Ge3 Si4 in I$\bar{4}$m2, neutral Ge monovacancy (site 4 of 4), germanium-rich, 28 atoms/cell by BEEF-vdW (remark: doubtful: it includes the strain energy of another functional's geometry) → defect formation energy 2.98 eV
Al3 Ga3 N5 P1 in Cm, neutral Ga monovacancy (site 3 of 3), 36-atom supercell, elemental reference states by SevenNet-0 (machine-learned potential) → defect formation energy 2.38 eV
Nb15 Ti1 in Pm$\bar{3}$m, neutral Nb monovacancy (site 1 of 4), titanium-rich, 32 atoms/cell by DFT (PBEsol) → defect formation energy 2.62 eV
Ge1 Y1 in C2/c, neutral Ge on the Y site, germanium-rich, 32 atoms/cell by DFT (r2SCAN) → defect formation energy 1.20 eV
C4 Si2 Ta3 Ti3 in P$\bar{3}$m1, neutral C monovacancy (site 2 of 2), 48-atom supercell, elemental reference states by r2SCAN+rVV10 (remark: doubtful: it includes the strain energy of another functional's geometry) → defect formation energy 2.44 eV
Mg3 Sc1 Zr2 in C2/m, neutral Sc on the Zr site (next to 5 Mg, 1 Sc and 6 Zr), 36-atom supercell, elemental reference states by WC (remark: doubtful: it includes the strain energy of another functional's geometry) → defect formation energy -0.06 eV
C7 Hf3 Nb3 Ta1 in Cm, neutral C monovacancy (site 7 of 7), 42-atom supercell, elemental reference states by SevenNet-0 (machine-learned potential) → defect formation energy 0.47 eV
Cl6 In2 Rb1 Sc1 in R3, neutral Sc on the In site (site 2 of 2), 40-atom supercell, elemental reference states by DFT (r2SCAN) (remark: doubtful: it includes the strain energy of another functional's geometry) → defect formation energy -1.58 eV
LaTl5S4 in P-1, neutral Li interstitial, 30-atom cell, from the pure elements by MACE-MPA-0 (machine-learned potential) → defect formation energy -0.75 eV
ordered Sn$_{0.25}$Ge$_{0.75}$O$_2$ in P2/m, neutral Ge monovacancy (site 1 of 2), 48-atom supercell, elemental reference states by hybrid DFT (HSE06) (remark: doubtful: it includes the strain energy of another functional's geometry) → defect formation energy 13.07 eV
C1 Ge4 Si11 in Cm, neutral H interstitial, 32-atom supercell, elemental reference states by rVV10 (remark: doubtful: it includes the strain energy of another functional's geometry) → defect formation energy -0.24 eV
Ge4 Ir1 Rh3 in Pm, neutral Ge monovacancy (site 4 of 4), 32-atom supercell, elemental reference states by r2SCAN+SOC (remark: doubtful: it includes the strain energy of another functional's geometry) → defect formation energy 3.13 eV
VNi2Al3 in P4/mmm, neutral N interstitial, 24-atom cell, from the pure elements by vdW-DF2 → defect formation energy -1.18 eV
Ca1 Nb1 Pd6 in P4/mmm, neutral Pd monovacancy (next to 4 Nb and 8 Pd), 32-atom supercell, elemental reference states by hybrid DFT (HSE06) (remark: doubtful: it includes the strain energy of another functional's geometry) → defect formation energy 2.10 eV
ordered ScSe$_{0.5}$S$_{0.5}$ in P6$_3$/mmc, neutral S monovacancy, 32-atom supercell, elemental reference states by DFT (PBEsol) → defect formation energy 4.70 eV
Mg7 Ni1 O8 in P4/mmm, neutral O monovacancy (site 3 of 4), 32-atom supercell, elemental reference states by DFT (PBEsol) → defect formation energy 6.67 eV
Ca1 Li1 Sb1 in Pnma, neutral interstitial Sb, 24-atom supercell, elemental reference states by DFT (r2SCAN) (remark: doubtful) → defect formation energy 3.19 eV
Au12 Bi1 In3 in Amm2, neutral Au monovacancy (site 4 of 7), 32-atom supercell, elemental reference states by PET-OMat-S (machine-learned potential) → defect formation energy 0.20 eV
Ga1 Hf2 Zn3 in Pmm2, neutral Hf monovacancy (next to 2 Ga, 2 Hf and 10 Zn), 36-atom supercell, elemental reference states by PET-OMat-S (machine-learned potential) → defect formation energy 1.96 eV
ordered PbS$_{0.375}$Se$_{0.125}$Te$_{0.5}$ in R$\bar{3}$m, neutral Se on the S site, 32-atom supercell, elemental reference states by DFT-LDA (remark: doubtful: it includes the strain energy of another functional's geometry) → defect formation energy 0.01 eV
ordered In$_{0.5}$Al$_{0.5}$P$_{0.5}$As$_{0.5}$ in P$\bar{4}$m2, neutral As on the P site, 32-atom supercell, elemental reference states by hybrid DFT (HSE06) (remark: doubtful: it includes the strain energy of another functional's geometry) → defect formation energy 0.08 eV
ordered Sn$_{0.25}$Si$_{0.25}$Ge$_{0.5}$ in Pm, neutral Sn on the Ge site (next to 3 Ge and 1 Sn), 32-atom supercell, elemental reference states by PET-MAD-S 1.6 (machine-learned potential) → defect formation energy 0.06 eV
SrCaU2O8 in P2/m, neutral O vacancy (site 2 of 4), 24-atom cell, from the pure elements by hybrid DFT (HSE06) (remark: doubtful: it includes the strain energy of another functional's geometry) → defect formation energy 2.04 eV
Zr3TiNb2N6 in P1, neutral Zr vacancy (site 3 of 3), 24-atom cell, from the pure elements by SevenNet-0 (machine-learned potential) → defect formation energy 2.56 eV